Simulation summary

| Compound | Symmetry | Method | Result |
|---|---|---|---|
| TlCuMnSe2 | I-4m2 | r2SCAN | average partial charge on thallium by Bader partitioning 0.61 e; average partial charge on copper by Bader partitioning 0.31 e; average partial charge on manganese by Bader partitioning 1.04 e; average partial charge on selenium by Bader partitioning -0.98 e |
| TiSn2V3(PO4)6 | P1, no. 1 | r2SCAN+U | average partial charge on titanium by Bader partitioning 2.53 e; average partial charge on tin by Bader partitioning 1.54 e; average partial charge on vanadium by Bader partitioning 2.17 e; average partial charge on phosphorus by Bader partitioning 3.90 e; average partial charge on oxygen by Bader partitioning -1.48 e |
| Ba2AgIn | P4/mmm, no. 123 | r2SCAN | average partial charge on barium by Bader partitioning 1.12 e; average partial charge on silver by Bader partitioning -1.05 e; average partial charge on indium by Bader partitioning -1.18 e |
| Ti8MnSi2 | Immm, no. 71 | r2SCAN | average partial charge on titanium by Bader partitioning 0.81 e; average partial charge on manganese by Bader partitioning -2.22 e; average partial charge on silicon by Bader partitioning -2.14 e |
| Sc5Ru4Hg | P4/mmm, no. 123 | r2SCAN | average partial charge on scandium by Bader partitioning 1.49 e; average partial charge on ruthenium by Bader partitioning -1.59 e; average partial charge on mercury by Bader partitioning -1.10 e |
| Ca8Mg2Ag | C2/m | r2SCAN | average partial charge on calcium by Bader partitioning 1.10 e; average partial charge on magnesium by Bader partitioning -2.85 e; average partial charge on silver by Bader partitioning -3.10 e |
| Mn11Ge8 | Pnma, no. 62 | r2SCAN | average partial charge on manganese by Bader partitioning 0.50 e; average partial charge on germanium by Bader partitioning -0.69 e |
| olivine-type nickel(III) phosphate | - | r2SCAN+U | average partial charge on nickel by Bader partitioning 1.55 e; average partial charge on phosphorus by Bader partitioning 3.86 e; average partial charge on oxygen by Bader partitioning -1.35 e |